## α-cristobalite SiO₂(101) with a single-silanol density of 4.9 nm⁻², reaction Y-O-H* + LaCp3 → Y-O-La(C5H5)2* + CpH (next cycle's ligand exchange; following O-H* + YCp3 → O-Y(C5H5)2* + CpH and then O-Y(C5H5)2* + H2O → O-Y(C5H5)(OH)* + CpH and then O-Y(C5H5)(OH)* + H2O → O-Y(OH)2* + CpH; the grafted Y is bonded to three O and one OH of the surface), simulation box cross-sectional area: 1.63 nm2
r²SCAN+rVV10 results
remark: not checked against measurements; a surface group had already gained or lost an atom, unlike in the equation; the starting fragment isn't quite the equation's
binding energy of the reactant to the surface (negative if bound): -1.98 eV
net energy change from isolated reactants to isolated products: -0.24 eV
E_rxn at the preferred site among those considered (non-interacting reactants to non-interacting products): -0.73 eV
reaction energy from isolated reactants to adsorbed products (before desorption): -1.02 eV
energy cost of releasing the product molecule from the surface into the gas phase: 0.78 eV